Simulation summary

Within RPBE + transition-state theory with a kT/h prefactor, a near-interface dangling-bond defect on a Si atom bonded to three C atoms, in SiO2 on the polar (0001)/(000-1) surfaces of 4H-SiC (0.8 Å into the 4H-SiC from interface 1, the Si face, (0001), of 4H-SiC against SiO2, total charge 0, reaction: Si-H + H′2 → Si-H′ + HH′) (remark: one path at one site in one model; an end point may not be fully relaxed; the reactants have a lower arrangement; the same calculation in HSE06 missed its lab check) is found to have a base-10 logarithm of the zero-point-corrected forward rate in s⁻¹ at 125 °C of -18.5 and a base-10 logarithm of the zero-point-corrected forward rate in s⁻¹ at 400 °C of -5.4.